formula	symmetry	case	method	remark	highest optical phonon frequency at Γ [1/cm]
beryllium zinc sulfide BeZn3S4	P-43m	+0.8% uniaxial strain parallel to [001]	DFT (LDA)	without LO-TO splitting	521
Cd4Bi intermetallic	P-3m1	-	DFT (PBEsol)	without LO-TO splitting	139
ordered Ba0.5Sr1.5CoPdN	Fmmm	+0.5% isotropic strain within the (010) plane	DFT (PBEsol)	without LO-TO splitting	842
lead hafnium zirconium oxide Pb3Hf2ZrO9	P3m1	-	MACE-MPA-0 (machine-learned potential)	without LO-TO splitting	740